Computed values

At the r2SCAN on r2SCAN+rVV10 geometries level, an O atom (bonded to C, and to Hf of the surface) of intact adsorbed RuCpEt(CO)2 on monoclinic HfO₂(-111) hydroxylated to 2.3 bridged and 2.3 terminal OH groups/nm² (at a coverage of 0.76/nm²) shows a ground-state Bader charge of O of -1.22 e, a Bader charge of O with the core hole (hole charge included) of -0.75 e and a Bader electrons gained by the adsorbate upon core-hole creation (overestimates the charge transfer) of 0.12.

According to r2SCAN on r2SCAN+rVV10 geometries, a surface O atom (bonded to 2 Zr, and to S of the adsorbate; 0.2 Å above the adsorbate-free surface's top heavy atom) beside reacted SOCl2 (split into ClOS (on O and Zr) and Cl (on Zr)) on clean m-ZrO₂(-111) (at a coverage of 0.75/nm²) (remark: other products may be lower) has a ground-state Bader charge of O of -1.35 e and a Bader charge of O with the core hole (hole charge included) of -0.81 e.